DFT results

When Cu2CdGeTe4 (Fmm2, No. 42) is calculated with PBEsol, the lattice constant a is 8.669 Å, the lattice constant b is 8.695 Å, the lattice constant c is 11.90 Å, the density is 6.089 g/cm³, the mean distance to the nearest neighbour is 2.590 Å and the mean distance from Cu to its 4 nearest neighbours is 2.544 Å. In the lab, Cu2CdGeTe4 (tetragonal, I-42m) shows a density of 6.05 g/cm³.
We ran r²SCAN on ordered Si0.5Ge0.25Sn0.25 (P2/m, No. 10) and found that its lattice constant a is 7.081 Å, its lattice constant b is 4.062 Å and its lattice constant c is 7.123 Å.
When Ba_La in La2Ir3CoSi4 (P-4m2, No. 115) (1 in 6) is calculated with r²SCAN, the lattice constant a is 4.093 Å, the lattice constant c is 10.52 Å, the mean distance from the doped site to its 16 nearest neighbours is 3.323 Å and the change in volume per atom is 1.843 %.
When Nb_Mo (site 2 of 2) in TaMo2ReSe8 (Pmm2, No. 25) (1 in 4) is calculated with r2SCAN+rVV10, the lattice constant a is 3.362 Å, the lattice constant b is 12.85 Å, the lattice constant c is 5.786 Å, the mean distance from the doped site to its 6 nearest neighbours is 2.579 Å and the change in volume per atom is 0.946 %.